{"compound": "HfVN2", "space_group": "P-6m2", "system": "(11-20) surface, 3.6 Å film", "method": "DFT-r2SCAN", "remark": "doubtful: it includes the strain energy of another functional's geometry", "surface energy [J/m2]": 1.4}
{"compound": "CaSeO4", "space_group": "I41/a", "system": "(001) surface, 8.7 Å film", "method": "DFT-PBEsol", "surface energy [J/m2]": 0.4}
{"compound": "C54 TiSi2", "system": "(010)-oriented surface, film thickness 6.1 Å", "method": "DFT-PBEsol", "surface energy [J/m2]": 2.1}
{"compound": "SnGeSe2", "space_group": "R3m, No. 160", "system": "(11-20)-oriented surface, film thickness 4.1 Å", "method": "optB88-vdW", "remark": "doubtful: it includes the strain energy of another functional's geometry", "surface energy [J/m2]": 0.3}